Ti4PdAg (space group #123) by r²SCAN => Ti 3d projected DOS at the Fermi level (states/eV per Ti atom) 0.47, Pd 4d projected DOS at the Fermi level (states/eV per Pd atom) 0.17, Ag 4d projected DOS at the Fermi level (states/eV per Ag atom) 0.038
Sr2P2TeO9 (space group #2) by r²SCAN => effective electron mass at 16° to the [1−10] direction 0.96 mₑ, effective electron mass at 11° to the [110] direction 1.7 mₑ, m_e* (⊥ ab) 31 mₑ
Li3MnH7 (space group #8) by r²SCAN => energy above the ground-state hull 44 meV atom⁻¹, E_coh per atom 2.44 eV/atom, crystallographic density D_x 1.74 g/cm³
Ca2Au4InGa3 (space group P-4m2) by r²SCAN => bulk modulus B_0 81 GPa
Li3RuH7 (space group P42/mnm) by r²SCAN => nearest-neighbour Ru–H distance 1.62 Å, nearest-neighbour Li–H distance 1.88 Å
Cu2O(AsO4) (space group #7) by r²SCAN => G 37.6 GPa, Young's modulus 96.0 GPa, Poisson's ratio 0.28, crystallographic density D_x 4.75 g/cm³, bulk modulus under hydrostatic loading 67.9 GPa, universal anisotropy index (5G_V/G_R + K_V/K_R − 6) 0.37
Ca2Rh2As (space group #15) by r²SCAN => width of the hyperbolic frequency range 0.00 eV, average interband ε₂ between 800 and 2500 nm 28
Y2NiFeO6 (space group #14) by r2SCAN+U => 44 component of the elastic stiffness tensor in Voigt notation 97.2 GPa, 55 component of the elastic stiffness tensor in Voigt notation 75.5 GPa, 66 component of the elastic stiffness tensor in Voigt notation 72.1 GPa, 15 component of the elastic stiffness tensor in Voigt notation -0.7 GPa, 25 component of the elastic stiffness tensor in Voigt notation -1.7 GPa, 35 component of the elastic stiffness tensor in Voigt notation 4.8 GPa